Simulation summary

Q: What does LDA give for monoclinic ordered Ga0.75Al0.25Sb0.75As0.25 in Pm, monoclinic?
A: The excess enthalpy over a mechanical mixture of Amm2 Ga3AlSb4 and Amm2 Ga3AlAs4 is 24.59 meV/atom.